{"formula": "ordered Zr0.25Hf0.75C", "sg": "Pmmm", "case": "cell parameters taken from ZrNb3C4", "xc": "DFT-PBEsol", "calculated band gap E_g [eV]": 0.0}
{"formula": "CuGePSe", "sg": "R3m", "xc": "HSE12s", "calculated band gap E_g [eV]": 0.0}
{"formula": "TiGe2C3", "sg": "P63mc", "xc": "GLLB-SC", "calculated band gap E_g [eV]": 1.7}
{"formula": "InRhTe2", "sg": "R-3m", "case": "cell parameters taken from AuRhTe2", "xc": "HSE12s", "calculated band gap E_g [eV]": 0.0}
{"formula": "Ba2SrSO6", "sg": "Fm-3m", "case": "at p = 1.5 GPa", "xc": "hybrid DFT (HSE06)", "calculated band gap E_g [eV]": 5.5}
{"formula": "AuGePSe", "sg": "R3m", "xc": "hybrid DFT (HSE06)", "calculated band gap E_g [eV]": 0.0}
{"formula": "Sc4AgAl3", "sg": "Pmmm", "xc": "SOGGA", "calculated band gap E_g [eV]": 0.0}
{"formula": "orthorhombic CuTe", "case": "(001)-plane biaxial strain: +4.5%", "xc": "HSE12s+SOC", "calculated band gap E_g [eV]": 0.0}
{"formula": "Zr2SnPtSe4Te4", "sg": "Cm", "xc": "HSE06+D3(BJ)", "calculated band gap E_g [eV]": 0.0}
{"formula": "Cs2H2SSe", "sg": "Pm", "case": "cell parameters taken from Rb2H2SSe", "xc": "rMGGAC", "calculated band gap E_g [eV]": 3.8}
{"formula": "Sr2BeN2", "sg": "I4/mmm", "case": "cell parameters taken from Ca2BeN2", "xc": "TASK", "calculated band gap E_g [eV]": 2.2}
{"formula": "InScAl2Sb4", "sg": "I-4", "case": "cell parameters taken from InGaAl2Sb4", "xc": "DFT (LDA)", "calculated band gap E_g [eV]": 0.8}
{"formula": "LaAuSe2", "sg": "Pnnm", "case": "(010)-plane biaxial strain: -1.5%", "xc": "hybrid DFT (HSE06)", "calculated band gap E_g [eV]": 2.2}
{"formula": "CdB2O4", "sg": "Cccm", "case": "uniaxial strain ε = +1.6% along [100]", "xc": "DFT-PBEsol", "calculated band gap E_g [eV]": 3.1}
{"formula": "BaBi2Al2O7", "sg": "R32", "case": "(0001)-plane biaxial strain: -1.5%", "xc": "DD-PBE0", "calculated band gap E_g [eV]": 5.7}
{"formula": "Cs2KNaOI2", "sg": "Immm", "case": "+2.4% biaxial strain in the (001) plane", "xc": "DFT (r2SCAN)", "calculated band gap E_g [eV]": 1.9}
{"formula": "BaCdGa2Al", "sg": "I-4m2", "xc": "hybrid DFT (HSE06)", "calculated band gap E_g [eV]": 0.0}
{"formula": "CdSe", "sg": "Fm-3m", "case": "(001)-plane biaxial strain: -2%", "xc": "DFT (r2SCAN)", "calculated band gap E_g [eV]": 0.0, "experiment": "unstrained CdSe (hexagonal, P63mc): band gap 1.8 eV"}
{"formula": "kesterite Ag2ZnSnS4", "xc": "hybrid DFT (HSE06)", "calculated band gap E_g [eV]": 1.7}
{"formula": "Mg3IrNi2In3", "sg": "P-62m", "xc": "hybrid DFT (HSE06)", "calculated band gap E_g [eV]": 0.0}
{"formula": "AuAlSe2", "sg": "R-3m", "xc": "DFT (r2SCAN)", "calculated band gap E_g [eV]": 1.5}
{"formula": "V8Pd", "sg": "I4/mmm", "case": "at 1.5 GPa", "xc": "HISS", "calculated band gap E_g [eV]": 0.0}
{"formula": "RbLaAu2Br6", "sg": "R3", "xc": "EV93", "calculated band gap E_g [eV]": 0.4}
{"formula": "BaSrAl4S4Se4", "sg": "C222", "case": "at 4 GPa", "xc": "hybrid DFT (HSE06)", "calculated band gap E_g [eV]": 4.3}